Computed values

the Sc2Ru3In (02-21) surface (No. 164) was studied in r²SCAN, where its surface energy equals 1.7 J/m².
Within r2SCAN+rVV10, the (21-31) surface of Ag3Au3Ge10P12 (R3m) (remark: may be polar) is found to have a surface energy of 1.0 J/m².
Within r2SCAN+rVV10, the (001) surface of LaBN2 (P21) is found to have a surface energy of 1.3 J/m².
Within r2SCAN+rVV10, the TlNbI3Br3 (0001) surface (No. 146) is found to have a surface energy of 0.1 J/m².
the LiAl6Si (01-12) surface (No. 166) was studied in r2SCAN+rVV10, where its surface energy equals 1.1 J/m².
the Sc2WOs3 (20-23) surface (No. 194) was studied in LDA, where its surface energy equals 2.9 J/m².
The (110) surface of Ag3Pb2Si3P6 (I-43m) was studied in r2SCAN+rVV10 (remark: may be polar), where its surface energy equals 1.0 J/m².
Within r²SCAN, the CrB2 (11-20) surface (No. 194) (ISPIN = 1) is found to have a surface energy of 3.0 J/m².